{"formula": "Cs2Sn(PO4)2", "sg": "P-3", "xc": "r²SCAN", "average atomic basin volume of cesium from Bader analysis [Å³]": 35.1, "average atomic basin volume of tin from Bader analysis [Å³]": 9.5, "average atomic basin volume of phosphorus from Bader analysis [Å³]": 2.8, "average atomic basin volume of oxygen from Bader analysis [Å³]": 16.1}